First-principles data

r2SCAN ΔSCF on r2SCAN+rVV10 geometries run on pristine RuAl(110), surface Ru atom (bonded to 6 Al and 4 Ru, and to Br of the adsorbate; 0.1 Å above the adsorbate-free surface's top heavy atom; one of 2 alike) beside intact adsorbed SiBr4, coverage = 1.00/nm2 (remark: its lab check passed, but had no case like this; at best metastable, as a reacted form is lower) finished: Ru 3d5/2 core-level shift with respect to the substrate line = 0.02 eV, initial-state term of ΔEB(Ru 3d5/2) relative to the substrate line = 0.12 eV, relaxation contribution to the Ru 3d5/2 chemical shift with respect to the substrate peak = -0.10 eV